First-principles data

| Compound | System | Method | Remark | Initial-state contribution to the In 1s binding energy shift from the average over In atoms in the defect-free film [eV] | Initial-state chemical shift of the In 1s XPS binding energy from the same atom's defect-free value [eV] |
|---|---|---|---|---|---|
| amorphous InGaZnO_x (In/Ga/Zn molar ratio 4/1/1) | In atom (bonded to 4 O; to 6 O without the defect; 2.62 Å from the defect) at an O vacancy holding one H (charge +1; as H on metal; the missing O was bonded to 4 In; nearest metals In at 2.1 Å, In at 2.3 Å, In at 2.5 Å, In at 2.6 Å and Ga at 3.3 Å) | r2SCAN | not checked against measurements; a learned potential made the glass; without the cell's charged background, about 0.2 eV higher per unit of positive charge; with the core hole its sign may differ | 0.16 | 0.39 |
| amorphous InGaZnO_x (In/Ga/Zn molar ratio 5/1/6) | In atom (with a share of the trapped electrons; neighbours O at 2.06, 2.13 and 2.15 Å; nearest metal In at 2.73 Å; 2.67 Å from the defect) at interstitial H (charge -1; as a hydroxyl; nearest metals Zn at 2.6 Å, In at 2.7 Å, Ga at 2.8 Å, Zn at 2.8 Å and In at 2.8 Å) | r2SCAN | not checked against measurements; a learned potential made the glass; it may ionize in a larger cell; metals trap two of the electrons, and in HSE06 such forms are almost never as stable as charge +1; without the cell's charged background, about 0.2 eV higher per unit of positive charge; with the core hole its sign may differ | -0.01 | -0.31 |
| amorphous In-Ga-Zn oxide (In:Ga:Zn = 3:1:1) | In atom (bonded to 6 O; 2.60 Å from the defect) at interstitial H (charge -1; as a hydroxyl; nearest metals Ga at 2.4 Å, Zn at 2.5 Å, In at 2.6 Å, In at 2.8 Å and In at 2.9 Å) | r2SCAN | not checked against measurements; a learned potential made the glass; it may ionize in a larger cell; metals trap two of the electrons, and in HSE06 such forms are almost never as stable as charge +1; includes a lasting rearrangement of the glass; without the cell's charged background, about 0.2 eV higher per unit of positive charge; with the core hole its sign may differ | -0.10 | 0.35 |
| amorphous In-Zn mixed oxide with a molar In-to-Zn ratio of 2:1 | In atom (bonded to 6 O; 2.73 Å from the defect) at interstitial H (charge -1; as a hydroxyl; nearest metals In at 2.4 Å, In at 2.7 Å, In at 2.7 Å, In at 3.3 Å and In at 3.4 Å) | r2SCAN | not checked against measurements; a learned potential made the glass; it may ionize in a larger cell; metals trap two of the electrons, and in HSE06 such forms are almost never as stable as charge +1; without the cell's charged background, about 0.2 eV higher per unit of positive charge; with the core hole its sign may differ | 0.02 | 0.24 |
| amorphous In-Ga mixed oxide with a molar In-to-Ga ratio of 3:1 | In atom (bonded to 5 O and 1 H; to 5 O without the defect; 2.32 Å from the defect) at an O vacancy holding one H (charge -1; as H on metal; the missing O was bonded to 4 In; nearest metals In at 1.7 Å, In at 2.3 Å, In at 2.4 Å, In at 2.7 Å and In at 3.2 Å) | r2SCAN | not checked against measurements; a learned potential made the glass; it may ionize in a larger cell; metals trap two of the electrons, and in HSE06 such forms are almost never as stable as charge +1; without the cell's charged background, about 0.2 eV higher per unit of positive charge; with the core hole its sign may differ | -0.19 | 0.07 |
| In₂O₃ (amorphous) | In atom (bonded to 5 O; to 6 O without the defect; 2.46 Å from the defect) at an O vacancy holding one H (charge +1; as H on metal; the missing O was bonded to 4 In; nearest metals In at 2.3 Å, In at 2.4 Å, In at 2.5 Å, In at 2.5 Å and In at 3.0 Å) | r2SCAN | not checked against measurements; a learned potential made the glass; without the cell's charged background, about 0.2 eV higher per unit of positive charge; with the core hole its sign may differ | 0.00 | 0.49 |
| amorphous In-Ga oxide (In:Ga = 2:1) | In atom (bonded to 6 O; 3.31 Å from the defect) at interstitial H (charge +1; as a hydroxyl; nearest metals In at 2.5 Å, In at 2.6 Å, In at 2.8 Å, Ga at 2.9 Å and In at 3.0 Å) | r2SCAN | not checked against measurements; a learned potential made the glass; includes a lasting rearrangement of the glass; without the cell's charged background, about 0.2 eV higher per unit of positive charge; with the core hole its sign may differ | -0.15 | -0.06 |
| amorphous In-Ga oxide (In:Ga = 1:2) | In atom (bonded to 6 O; to 5 O without the defect; 2.83 Å from the defect) at an O vacancy holding one H (charge -1; as H on metal; the missing O was bonded to 2 In and 1 Ga; nearest metals In at 1.9 Å, In at 1.9 Å, Ga at 1.9 Å, In at 3.3 Å and Ga at 3.5 Å) | r2SCAN | not checked against measurements; a learned potential made the glass; metals trap two of the electrons, and in HSE06 such forms are almost never as stable as charge +1; without the cell's charged background, about 0.2 eV higher per unit of positive charge; with the core hole its sign may differ | 0.04 | -0.11 |
| amorphous In-Zn mixed oxide with a molar In-to-Zn ratio of 1:3 | In atom (bonded to 5 O; to 6 O without the defect; 2.51 Å from the defect) at an O vacancy (charge +2; the missing O was bonded to 2 In and 2 Zn; nearest metals Zn at 2.1 Å, Zn at 2.5 Å, In at 2.5 Å, Zn at 2.9 Å and In at 2.9 Å) | r2SCAN | not checked against measurements; a learned potential made the glass; includes a lasting rearrangement of the glass; without the cell's charged background, about 0.2 eV higher per unit of positive charge; with the core hole its sign may differ | 0.22 | 0.52 |
| amorphous In-Zn mixed oxide with a molar In-to-Zn ratio of 1:2 | In atom (bonded to 5 O and 1 H; to 5 O without the defect; 2.04 Å from the defect) at interstitial H (charge -1; as H on metal; nearest metals In at 1.9 Å, In at 2.0 Å, Zn at 2.8 Å, In at 2.9 Å and Zn at 3.1 Å) | r2SCAN | not checked against measurements; a learned potential made the glass; usually not the lowest form at this charge; without the cell's charged background, about 0.2 eV higher per unit of positive charge; with the core hole its sign may differ | -0.43 | -0.06 |
| amorphous InGaZnO_x (In/Ga/Zn molar ratio 3/1/2) | In atom (bonded to 6 O; 3.47 Å from the defect) at an O vacancy holding two H (charge +2; as one H on metal and a hydroxyl; the missing O was bonded to 4 In; nearest metals In at 2.1 Å, In at 2.3 Å, In at 2.3 Å, In at 2.6 Å and Ga at 3.5 Å) | r2SCAN | not checked against measurements; a learned potential made the glass; without the cell's charged background, about 0.2 eV higher per unit of positive charge; with the core hole its sign may differ | 0.00 | -0.01 |
| amorphous InGaZnO_x (In/Ga/Zn molar ratio 5/1/3) | In atom (bonded to 5 O; to 6 O without the defect; 2.39 Å from the defect) at an O vacancy holding one H (charge -1; as H on metal; the missing O was bonded to 2 In and 2 Zn; nearest metals Zn at 1.7 Å, Zn at 2.0 Å, In at 2.3 Å, In at 2.4 Å and Ga at 3.5 Å) | r2SCAN | not checked against measurements; a learned potential made the glass; it may ionize in a larger cell; metals trap two of the electrons, and in HSE06 such forms are almost never as stable as charge +1; without the cell's charged background, about 0.2 eV higher per unit of positive charge; with the core hole its sign may differ | 0.45 | 0.32 |
| amorphous phase of InGaZnO₄ (3 K/ps quench) | In atom (bonded to 5 O; 3.26 Å from the defect) at interstitial H (charge -1; as H on metal; nearest metals Zn at 1.6 Å, Ga at 1.7 Å, Zn at 3.0 Å, Ga at 3.2 Å and In at 3.3 Å) | r2SCAN | not checked against measurements; a learned potential made the glass; usually not the lowest form at this charge; without the cell's charged background, about 0.2 eV higher per unit of positive charge; with the core hole its sign may differ | 0.28 | 0.08 |
| amorphous InGaZnO_x (In/Ga/Zn molar ratio 10/1/1) | In atom (bonded to 5 O; 3.43 Å from the defect) at an O vacancy holding two H (charge +2; as one H on metal and a hydroxyl; the missing O was bonded to 2 In and 1 Ga; nearest metals Ga at 1.8 Å, In at 2.0 Å, In at 2.3 Å, In at 3.2 Å and In at 3.5 Å) | r2SCAN | not checked against measurements; a learned potential made the glass; without the cell's charged background, about 0.2 eV higher per unit of positive charge; with the core hole its sign may differ | 0.09 | 0.04 |
| amorphous InGaZnO_x (In/Ga/Zn molar ratio 2/1/3) | In atom (bonded to 6 O; 2.71 Å from the defect) at interstitial H (charge +1; as a hydroxyl; nearest metals In at 2.5 Å, In at 2.6 Å, Ga at 2.6 Å, Zn at 2.7 Å and In at 2.7 Å) | r2SCAN | not checked against measurements; a learned potential made the glass; without the cell's charged background, about 0.2 eV higher per unit of positive charge; with the core hole its sign may differ | 0.30 | 0.13 |
| amorphous In-Ga oxide (In:Ga = 1:5) | In atom (bonded to 6 O; 3.44 Å from the defect) at interstitial H (charge +1; as a hydroxyl; nearest metals Ga at 2.4 Å, Ga at 2.6 Å, Ga at 2.9 Å, Ga at 2.9 Å and In at 3.1 Å) | r2SCAN | not checked against measurements; a learned potential made the glass; includes a lasting rearrangement of the glass; without the cell's charged background, about 0.2 eV higher per unit of positive charge; with the core hole its sign may differ | -0.21 | -0.02 |
| amorphous In-Ga-Zn oxide (In:Ga:Zn = 2:3:1) | In atom (bonded to 6 O; 2.66 Å from the defect) at interstitial H (charge -1; as a hydroxyl; nearest metals Ga at 2.5 Å, In at 2.7 Å, Ga at 2.9 Å, In at 2.9 Å and Ga at 3.1 Å) | r2SCAN | not checked against measurements; a learned potential made the glass; metals trap two of the electrons, and in HSE06 such forms are almost never as stable as charge +1; without the cell's charged background, about 0.2 eV higher per unit of positive charge; with the core hole its sign may differ | -0.17 | 0.06 |
| amorphous InGaZnO_x (In/Ga/Zn molar ratio 3/2/1) | In atom (bonded to 5 O and 1 H; to 6 O without the defect; 1.97 Å from the defect) at an O vacancy holding one H (charge +1; as H on metal; the missing O was bonded to 2 In and 1 Ga; nearest metals In at 1.9 Å, In at 2.1 Å, Ga at 2.7 Å, Ga at 3.1 Å and Ga at 3.4 Å) | r2SCAN | not checked against measurements; a learned potential made the glass; without the cell's charged background, about 0.2 eV higher per unit of positive charge; with the core hole its sign may differ | 0.42 | 0.33 |
| amorphous InGaZnO_x (In/Ga/Zn molar ratio 1/3/2) | In atom (bonded to 5 O; 3.84 Å from the defect) at interstitial H (charge -1; as a hydroxyl; nearest metals Zn at 2.7 Å, Ga at 2.7 Å, Ga at 2.9 Å, In at 2.9 Å and Ga at 3.2 Å) | r2SCAN | not checked against measurements; a learned potential made the glass; metals trap two of the electrons, and in HSE06 such forms are almost never as stable as charge +1; without the cell's charged background, about 0.2 eV higher per unit of positive charge; with the core hole its sign may differ | 0.24 | 0.01 |
| amorphous InGaZnO_x (In/Ga/Zn molar ratio 2/1/2) | In atom (bonded to 5 O; 3.59 Å from the defect) at an O vacancy (charge 0; the missing O was bonded to 1 Ga and 3 Zn; nearest metals Zn at 1.2 Å, Ga at 1.9 Å, Zn at 2.3 Å, Zn at 2.6 Å and Zn at 3.6 Å) | r2SCAN | not checked against measurements; a learned potential made the glass; with the core hole its sign may differ | 0.14 | -0.10 |
| amorphous InGaZnO_x (In/Ga/Zn molar ratio 1/1/4) | In atom (bonded to 5 O; 3.83 Å from the defect) at an O vacancy (charge +2; the missing O was bonded to 1 In and 3 Zn; nearest metals Zn at 1.8 Å, Zn at 2.0 Å, Zn at 2.2 Å, In at 2.4 Å and Ga at 3.5 Å) | r2SCAN | not checked against measurements; a learned potential made the glass; without the cell's charged background, about 0.2 eV higher per unit of positive charge; with the core hole its sign may differ | 0.03 | -0.10 |
| amorphous In-Zn mixed oxide with a molar In-to-Zn ratio of 5:1 | In atom (bonded to 6 O; 3.78 Å from the defect) at an O vacancy (charge +2; the missing O was bonded to 3 In; nearest metals In at 2.1 Å, In at 2.1 Å, In at 2.7 Å, Zn at 3.0 Å and In at 3.8 Å) | r2SCAN | not checked against measurements; a learned potential made the glass; without the cell's charged background, about 0.2 eV higher per unit of positive charge; with the core hole its sign may differ | -0.23 | -0.01 |
| amorphous InGaZnO_x (In/Ga/Zn molar ratio 1/2/1) | In atom (with a share of the trapped electrons; neighbours O at 2.07, 2.16 and 2.23 Å; nearest metal Ga at 2.64 Å; 1.25 Å from the defect) at an O vacancy (charge 0; the missing O was bonded to 1 In, 1 Ga and 1 Zn; nearest metals In at 1.3 Å, Ga at 1.7 Å, Zn at 3.2 Å, In at 3.4 Å and Zn at 3.5 Å) | r2SCAN | not checked against measurements; a learned potential made the glass; includes a lasting rearrangement of the glass; with the core hole its sign may differ | 0.61 | 0.03 |
| amorphous InGaZnO_x (In/Ga/Zn molar ratio 1/4/1) | In atom (bonded to 5 O; 3.62 Å from the defect) at an O vacancy holding one H (charge +1; as H on metal; the missing O was bonded to 1 In, 1 Ga and 1 Zn; nearest metals Ga at 1.9 Å, In at 2.1 Å, Zn at 2.2 Å, Ga at 3.5 Å and Zn at 3.6 Å) | r2SCAN | not checked against measurements; a learned potential made the glass; without the cell's charged background, about 0.2 eV higher per unit of positive charge; with the core hole its sign may differ | 0.26 | 0.08 |
| amorphous In-Ga mixed oxide with a molar In-to-Ga ratio of 1:1 | In atom (bonded to 5 O; to 4 O without the defect; 3.41 Å from the defect) at an O vacancy (charge +2; the missing O was bonded to 1 In and 2 Ga; nearest metals In at 2.2 Å, Ga at 2.4 Å, Ga at 2.8 Å, In at 2.9 Å and In at 3.4 Å) | r2SCAN | not checked against measurements; a learned potential made the glass; includes a lasting rearrangement of the glass; without the cell's charged background, about 0.2 eV higher per unit of positive charge; with the core hole its sign may differ | 0.22 | 0.15 |